gas-phase dissociative ionization e⁻ + GeH2(tBu) → GeH(tBu)⁺ + H + 2 e⁻ by B2GP-PLYP-D3(BJ)//ωB97X-D3(BJ) (remark: not checked against measurements) → thermochemical threshold at 0 K 10.11 eV
neutral Sn atom interacting with a neutral Ba atom in vacuum, lowest state identified, atoms colliding head-on, vs. initial relative kinetic energy by scalar-relativistic ωB97M-V (remark: not checked against measurements) → minimum internuclear distance at a collision energy of 1000 eV 0.743 Å, minimum internuclear distance at a collision energy of 3000 eV 0.534 Å
CH2C(O)CHC(CH2)O* + O* -> CH2C(O)CHC(CH)O* + OH* on Mo (321) by r2SCAN+rVV10//rev-vdW-DF2 (remark: the same calculation in rev-vdW-DF2 missed its lab check) → reaction barrier referenced to the separately adsorbed reactants 1.30 eV
aqueous cleavage of the Ge-O bond of GeH2(GeH3)-OH (a cluster model of germanium) by HF2⁻, 3 additional explicit H₂O, etchant at 1 mol L⁻¹, associative reaction path by ωB97M-V/SMD//B3LYP-D4 (remark: this method missed its lab check; no saddle was found, so a constrained structure stands in for it) → electronic energy ΔE of transition state 1 (hydrogen transfer and Ge–F bond formation) referenced to the free reactants 2.4 kJ mol⁻¹, TS2 electronic energy (Ge-O bond breaks, vs. free reactants) -28.4 kJ mol⁻¹
surface reaction CH3CHCHC(CH3)O_ads → CH3CCHC(CH3)O_ads + H_ads on Al3Sc(111), Al/Sc termination by RPBE//rev-vdW-DF2 → energy barrier for the surface reaction from the adsorbed initial state 0.98 eV, apparent activation barrier, referenced to the gas-phase reactant 0.20 eV
gas-phase dissociative ionization e⁻ + SnH2Me → SnHMe + H⁺ + 2 e⁻ by CCSD(T)//ωB97X-D3(BJ) (remark: not checked against measurements) → thermochemical threshold at 0 K 15.58 eV
H_i in a-In-Ga-O (In:Ga = 2:1), average of 3 sites, each coordinated by 3 In by DFT-HSE06 (remark: a learned potential made the glass; probably too shallow; leaves out levels buried in the valence band) → position of the filled H Kohn–Sham state relative to the CBM at charge -1 -1.92 eV
monoclinic HfO2 (P21/c), interstitial Ir, net spin 0 μB at charge +3 and 1 μB at charge +2 by DD-r2SCAN + one-dimensional multiphonon theory with HSE06 coupling (remark: a lower electronic state was found; the host also self-traps holes; from an extrapolated curve; the repulsion is overstated; such values missed their lab check badly, and real capture can be far faster) → hole capture cross-section σ_p at 300 K via direct multiphonon emission, defect charge q = +2 before capture 1.7e-19 cm²
otherwise H-covered Si(110), band of the Si-H stretch of SiH bonded to three Si (4 modes per cell) at the reacting site after the step SiHCl3(g) → SiCl3* + H* (at two bonded surface atoms (bare Si and bare Si)), 1.3 nm² cell by r2SCAN+rVV10 (remark: the product may have lower forms) → average bond length for the stretching mode 1.490 Å, k_∥ (Cartesian, interatomic, along the bond) 16.1 eV/Å²
decomposition of surface-bound CF2O to surface-bound CF2 and oxygen adatom on Rh(211) by r2SCAN+rVV10//rev-vdW-DF2 (remark: not checked against measurements; the slab's lower magnetic state isn't used) → reaction energy for separately adsorbed reactants and products -0.14 eV
gaseous Ta(NMe2)2, name: bis(dimethylamido)tantalum by ωB97M-V//ωB97X-D3(BJ) → Ta 6s contribution to the orbital from which the electron is removed in vertical ionisation 55 %, Ta 5d contribution to the orbital from which the electron is removed in vertical ionisation 38 %, RMS radius of the orbital vacated by vertical ionization 1.9 Å
the gas-phase reaction GeCl3(NHtBu) → GeCl3 + NHtBu by ωB97M-V//PBE0-D3(BJ) (remark: not checked against measurements) → BDE_298 328.3 kJ mol⁻¹, reaction Gibbs free energy at 298 K and 1 bar 270 kJ mol⁻¹, reaction Gibbs free energy at 500 K and 1 bar 229 kJ mol⁻¹, reaction Gibbs free energy at 700 K and 1 bar 187 kJ mol⁻¹